transition-state theory on rev-vdW-DF2//r2SCAN+rVV10 predicts that the reaction N-H* + Hf(NMe2)4 → N-Hf(NMe2)3* + HNMe2 (Hf(NMe2)4 = tetrakis(dimethylamido)hafnium) at a full inhibitor layer of butylamine (bound by BuNH2 → C4H11N*; 1.7 per nm²) on amorphous Si3N4 surface with 4.3 NH2 nm⁻² and 4.3 NH nm⁻² (surface cell area 1.16 nm², p = 10 Pa) (remark: not checked against measurements; its edge-sharing tetrahedra may be unusually reactive; one patch of a glass that a learned potential made; the reference layer relaxed to a lower form; the slab has a lower form; with estimated vibrations) has a Arrhenius activation energy of the reaction from the adsorbed state (250 °C) of 0.42 eV, a log10 of the rate constant of the reaction from the adsorbed state in s⁻¹ (250 °C) of 9.1, a log10 of the reverse rate constant in s⁻¹ (250 °C) of 7.3 and a log10 of the reaction probability per collision (250 °C) of -6.7.